RhCo(110) slab (space group I41/amd), 6.4 Å thick layer by r2SCAN+rVV10 → electronic density of states near the Fermi level (within about 0.2 eV) 0.850 states/eV per atom, spin polarization near the Fermi level -62.18 %, largest atomic spin magnetic moment 2.287 Bohr magnetons
Ti3Fe2Ga(101) slab (space group P4/mmm), 8.3 Å thick layer by DFT-r2SCAN → specific surface energy 2.38 J/m2
CaIrFeGe2(100) slab (space group I-4m2), 6.1 Å thick layer by DFT-r2SCAN → electronic density of states near the Fermi level (within about 0.2 eV) 0.341 states/eV per atom, spin polarization near the Fermi level -8.09 %, largest atomic spin magnetic moment 2.851 Bohr magnetons
RbNiBr3 (rubidium nickel tribromide) (space group P63/mmc), (10-10) slab, 12.5 Å thick layer by DFT-HSE06 (remark: not the ground state) → largest atomic spin magnetic moment 1.647 Bohr magnetons